| Compound | Space group | Method | Remark | Result |
|---|---|---|---|---|
| Pt3Au3NiSn intermetallic | Amm2 | SevenNet-l3i5 (machine-learned potential) | - | GH 31.84 GPa; Hill-averaged Young's modulus 89.77 GPa; Poisson's ratio (Voigt–Reuss–Hill average) 0.410; longitudinal sound velocity vl (polycrystalline) 3.522 km s⁻¹; speed of sound (shear waves, polycrystal) 1.377 km s⁻¹; ΘD (elastic) 181.7 K |
| strontium scandium iron oxide Sr2ScFe3O9 | P-3m1 | CHGNet 0.3.0 (machine-learned potential) | without LO-TO splitting | highest phonon wavenumber at q = 0 (without LO–TO splitting) 558 cm^-1 |